We ran HSE06 on monoclinic C$_2$Sc$_2$V (010) in C2/c (9.7-Å-thick slab) and found that its calculated electronic band gap is 0.00 eV.

When the (100) surface of Cs2RuO2Cl4 in I4/mmm (14.5 Å film) is calculated with r²SCAN+rVV10, the calculated electronic band gap is 1.33 eV.

When monoclinic C$_5$Nb$_2$Ti$_3$ (100) in C2/m (8.9-Å-thick slab) is calculated with HISS, the calculated electronic band gap is 0.00 eV.

We ran HSE06 on tetragonal BiLi$_4$Sb$_3$Sr$_4$ in I4mm and found that its calculated electronic band gap is 1.24 eV.

We ran PBEsol on the (11-20) surface of CaZrNi2Sb2 in R3m (8.7 Å film) (remark: doubtful: the gap is so narrow that the bands may be crossed or inverted) and found that its calculated electronic band gap is 0.14 eV.

We ran HSE06 on monoclinic Ca$_5$N$_2$Se$_2$ in C2/m and found that its calculated electronic band gap is 2.08 eV.

When monoclinic PbSSeSn in Pm is calculated with HSE06, the calculated electronic band gap is 1.03 eV.

When orthorhombic BaBi$_2$CaZn (100) in Cmc2$_1$ (4.8-Å-thick slab) is calculated with vdW-DF3-opt1, the calculated electronic band gap is 0.81 eV.

We ran PBEsol on orthorhombic Ca$_3$FeN$_3$ in Cmcm and found that its calculated electronic band gap is 0.00 eV.

We ran r2SCAN on monoclinic Au$_4$Pd$_2$Ti (100) in C2/m (9.0-Å-thick slab) and found that its calculated electronic band gap is 0.00 eV.

We ran rVV10 on monoclinic Hf$_2$Se$_5$Te$_3$Ti$_2$ in Pm and found that its calculated electronic band gap is 0.00 eV.

When monoclinic BaCa$_8$Sr$_4$ (110) in C2/m (10.3-Å-thick slab) is calculated with HSE12, the calculated electronic band gap is 0.00 eV.